Computed values

At the SevenNet-0 (machine-learned potential) level, monoclinic VFe₅C₂ (P2₁, No. 4) shows a Hill shear modulus of 34.92 GPa, a polycrystalline Young's modulus (Hill) of 98.46 GPa, a maximum zone-centre vibrational frequency of the computational cell of 561.9 cm⁻¹, a ΔH_mix relative to V₃C (Pnma) and Fe₃C (Pnma) of -36.07 meV atom⁻¹, an isotropic Poisson ratio (VRH) of 0.410 and a longitudinal wave velocity of the polycrystalline aggregate of 5.492 km s⁻¹.
At the r2SCAN+rVV10 level, the (10-10) surface of Ti6Pb2O (P-3m1) (15.4 Å film) shows a work function Φ of 4.15 eV.
According to MACE-MPA-0 (machine-learned potential), orthorhombic Pd₂PtNi₅ (Cmmm, No. 65) has a polycrystalline transverse sound velocity of 2.638 km s⁻¹ and a Debye temperature from elastic wave velocities of 376.4 K.
At the HSE06 level, neutral interstitial Tl in monoclinic TlGe₃SbTe₅ (Cm, No. 8) (supercell of 30 atoms) shows a calculated widest band gap in the vicinity of the Fermi level of 0.250 eV and a calculated E_LUMO − E_HOMO of 0.000 eV.
At the HSE06 level, the (100) surface of RbICl (P-1) (13.7 Å film) shows a CBM depth below vacuum of 3.08 eV.
According to r2SCAN, a neutral O vacancy (1-fold site) in RbNbAsO5Cl (P4/nmm) (36-atom cell) has a mean radial shift ⟨Δr⟩ of the defect's first neighbours (negative if inward) of 0.270 angstrom and a maximum host-atom displacement of 0.270 angstrom.
According to HSE06, a (100)-oriented surface of tetragonal CaPd₂GaGe (P4/nmm, No. 129) (8.3 Å slab) has an electronic DOS in a window of about ±0.2 eV centered on the Fermi energy of 0.402 states/eV per atom.
At the HISS level, a (101̄0)-oriented surface of hexagonal Sc₃NiAl₃Si₂ (P6̄2m, No. 189) (5.7 Å slab) shows a calculated bandgap energy of 0.00 eV.
At the v2-sregTM level, the (110) surface of Co2ZnGe (P4/mmm) (10.0 Å film) shows a work function Φ of 4.89 eV.
According to HISS, a (001)-oriented surface of cubic MnTiF₆ (Fm3̄m, No. 225) (7.9 Å slab) has a net magnetic moment μ of 0.62 μB/atom.
At the GFN1-xTB (tight binding) level, monoclinic ordered In₂.₅Ga₀.₅AlNP₃ (Cm, No. 8) (remark: doubtful: it includes the strain energy of another functional's geometry) shows a ΔH_mix relative to Ga₃AlNP₃ (R3m) and In₃AlNP₃ (R3m) of -64.70 meV atom⁻¹.
At the r2SCAN level, orthorhombic Sc₂ZrO (Cmmm, No. 65) shows an electronic DOS in a window of about ±0.2 eV centered on the Fermi energy of 0.879 states/eV per atom and a Fermi-surface average of vF of 3.017 10⁵ m/s.
At the PET-OMat-S (machine-learned potential) level, the neutral Ti vacancy in tetragonal Rb₂TiBrI₅ (I4mm, No. 107) (36-atom supercell, referenced to the pure elements) (remark: doubtful: the cell's symmetry or starting geometry may have kept it from a lower structure) shows a formation energy of 4.65 eV.
At the PBEsol level, a neutral H interstitial defect in trigonal Rb₂KRhCl₆ (P3̄m1, No. 164) (supercell of 30 atoms) shows a calculated widest band gap in the vicinity of the Fermi level of 0.713 eV and a calculated E_LUMO − E_HOMO of 0.713 eV.
At the HSE03 level, TaVFe2P2 (Pmn21) shows an electronic DOS in a window of about ±0.4 eV centered on the Fermi energy of 0.291 states/eV per atom.
According to r2SCAN, Pt4NiPd3Ge4 (I-42m) (remark: doubtful: the cell and its end members may not have kept one structure) has a ΔH_mix relative to PtNiGe (P4/nmm) and PtPdGe (P4/nmm) of 10.30 meV atom⁻¹.
According to PBEsol, rhombohedral Rb₄BeP₂ (R3̄m, No. 166) has a C13 of 7.07 GPa, a C33 of 41.46 GPa, a C44 of 4.70 GPa, an isotropic Poisson ratio (VRH) of 0.300, a longitudinal wave velocity of the polycrystalline aggregate of 3.122 km s⁻¹ and a polycrystalline transverse sound velocity of 1.670 km s⁻¹.
At the rMS-RPBEl level, triclinic Sc₅SbTe₅ (P1̄, No. 2) shows an electronic DOS in a window of about ±0.4 eV centered on the Fermi energy of 0.406 states/eV per atom.
According to HSE06, a (110)-oriented surface of tetragonal Ca₃AgIn₂ (P4/mmm, No. 123) (7.8 Å slab) has a work function Φ of 3.31 eV.
At the r2SCAN level, cubic K₃ReH₆ (Fm3̄m, No. 225) shows a largest local spin magnetic moment μ_spin of 1.914 μB.
According to r2SCAN, WTi2O6 (C222) has a cell parameter a of 5.706 angstrom, a lattice constant b of 10.10 angstrom and a c lattice constant of 6.518 angstrom.
According to LC-ωPBE, a neutral P-on-Al antisite defect (site 1 of 2) in orthorhombic Ga₄Al₃P₇ (Imm2, No. 44) (supercell of 28 atoms) (remark: doubtful) has a calculated widest band gap in the vicinity of the Fermi level of 3.566 eV.
According to PBEsol, a neutral O vacancy (1-fold site) in KFeMo2O8 (P-3m1) (36-atom cell, from the pure elements) has a formation energy of 4.11 eV.
According to rVV10, orthorhombic VSnS₄ (Pmn2₁, No. 31) has an enthalpy of formation of -0.66 eV per atom.